Computed values

Crystal	Space group	System	Functional	Remark	Result
the reaction Hf(NH)Br2* → HfNBr2* + H* on Hf/N-terminated HfN(100)	-	-	harmonic transition-state theory on rev-vdW-DF2	this method missed its lab check on barriers; the program warned about an electronic state; the barrier may be too low, as DFT didn't follow the whole path	log10 of the forward rate constant in s⁻¹ (200 °C) 2.9; log10 of the forward rate constant in s⁻¹ (300 °C) 4.6; log10 of the forward rate constant in s⁻¹ (400 °C) 5.8; log10 of the backward rate constant in s⁻¹ (300 °C, per site at unit coverages) 4.5
dissociative electron capture by Zr(OH)<sub>2</sub> in the gas phase giving Zr(OH) + OH⁻	-	-	r2SCAN-D4//ωB97X-D3(BJ)	not checked against measurements; a ground state's spin is unsure	thermochemical threshold energy at 0 K 3.92 eV
bare Ru(0001) surface	-	reaction Mo(NMe2)4 → Mo(NMe2)3* + NMe2* (Mo(NMe2)4 = tetrakis(dimethylamido)molybdenum), 1.01 nm² cell	optB88-vdW//r2SCAN+rVV10	r2SCAN+rVV10 missed its lab check on barriers; a structure isn't fully relaxed; crowded by its periodic images; the path was followed in a higher electronic state	activation barrier (from the adsorbed state) 0.29 eV; transition-state energy (relative to the separated reactants) -3.35 eV
B2 Ir3 Lu1	P6/mmm	-	r2SCAN+SOC	not checked against measurements; the lattice has imaginary phonons at 295 K in one or more functionals	Fermi surface area summed over both spins 18.4 Å⁻²; mean Fermi velocity 5.60 ×10⁵ m/s; density of states at the Fermi level 0.312 states/(eV atom)
amorphous mixed oxide of indium, gallium and zinc in the atomic proportions 3:1:2	-	In atom (bonded to 5 O; to 6 O without the defect; 2.56 Å from the defect) at an O vacancy (charge +2; the missing O was bonded to 3 In and 1 Zn; nearest metals In at 2.4 Å, In at 2.5 Å, In at 2.6 Å, Zn at 2.8 Å and In at 3.5 Å)	LAK on r2SCAN geometries	such values missed their lab check, which had only other elements; a learned potential made the glass	quadrupole coupling C_Q of ¹¹⁵In -245 MHz
a 4-layer stack of InSe in AbbA CaaC AbbA BccB stacking	-	sites lettered from the bottom, anions in capitals	LDA	not checked against measurements	lattice constant (fixed at the lone layer's) 3.951 Å; electrostatic potential step (vacuum above minus below) -10.6 mV; out-of-plane 2D polarization (positive upward) -0.094 pC/m
H/Si(100)-(2×1) (1 H per dimer atom) vs a-SiO<sub>2</sub> (OH density 4.1 nm⁻²)	-	initial uptake of MoCl5 after the inhibitor trimethoxy(propyl)silane (100 Pa; a full layer wherever it stays), precursor at 10 Pa	transition-state theory on rev-vdW-DF2//r2SCAN+rVV10 (no better than guessing on published processes)	this method missed its lab check on sticking probabilities; first steps on ideal surfaces, not a film's selectivity; one patch of a glass that a learned potential made; the slab has a lower form; this approach missed its lab check on selectivity; uptake on SiO2 may be too low	log10 of the uptake rate on H-terminated Si over that on SiO2 (250 °C) -2.9; log10 of the uptake rate on H-terminated Si over that on SiO2 (400 °C) -2.1; log10 of the uptake rate on H-terminated Si over that on SiO2 (550 °C) -1.6
the aqueous cleavage of the Si-Si bond of SiH3-SiH3 (a cluster model of silicon) by HF with acetic acid	-	3 further explicit waters, etchant at 1 mol/L, its parts already together, direct path with no adduct	PBE0-D3(BJ)/SMD//B3LYP-D4	this method missed its lab check; the change with temperature is unreliable	log10 of the Eyring rate per bond in s⁻¹ (80 °C, 1 mol/L of preassociated etchant) -4.6